ThLa2O4Te(001) slab in #123
functional: r2SCAN+rVV10
surface formation energy: 0.92 J m-2

MoAs2Te2(10-14) slab in #194
functional: r2SCAN+rVV10
remark: may be polar
surface formation energy: 0.79 J m-2